Simulation summary

Fe₅Pt₄Ni in P4/mmm, +1.5% uniaxial strain along [001], other dimensions held by GGA-PBEsol => mean nearest-neighbor separation 2.615 angstrom, minimum first-shell coordination distance d_min of Fe 2.512 angstrom, maximum distance from Fe to its first-shell neighbors 2.679 angstrom
TiSiGe in Fdd2, +3% uniaxial strain along [100], other dimensions held by r²SCAN => mean nearest-neighbor separation 2.597 angstrom, minimum first-shell coordination distance d_min of Si 2.595 angstrom, maximum distance from Si to its first-shell neighbors 2.902 angstrom
CaPt₂Au₄ in I4/mmm, +2.4% uniaxial strain along [110], other dimensions held by r²SCAN => mean nearest-neighbor separation 2.807 angstrom, minimum first-shell coordination distance d_min of Pt 2.730 angstrom, maximum distance from Pt to its first-shell neighbors 2.886 angstrom
MgCd₃O₄ in Pmmm, +3% biaxial strain in the (001) plane, other dimensions held by HSE => mean nearest-neighbor separation 2.302 angstrom, minimum first-shell coordination distance d_min of Cd 2.317 angstrom, maximum distance from Cd to its first-shell neighbors 2.453 angstrom
W₄Te₇S in Pm, +1.5% biaxial strain in the (001) plane, other dimensions held by r2SCAN+D3(BJ) => mean nearest-neighbor separation 2.699 angstrom, minimum first-shell coordination distance d_min of W 2.519 angstrom, maximum distance from W to its first-shell neighbors 2.952 angstrom
Zr2STe3 in Pm, on the lattice of Ti2STe3 by r2SCAN+rVV10 => mean nearest-neighbor separation 2.690 angstrom, average distance from the Zr site to its first coordination shell 2.525 angstrom
PtCo₃Pd in Imm2, on the lattice of FeCo3Pd by GGA-PBEsol => mean nearest-neighbor separation 2.469 angstrom, average Pt-site bond length (12 nearest neighbors) 2.551 angstrom
InGa₃AsSb₃ in Pmm2, on the lattice of InAl3AsSb3 by r²SCAN => mean nearest-neighbor separation 2.633 angstrom, average Ga-site bond length (4 nearest neighbors) 2.622 angstrom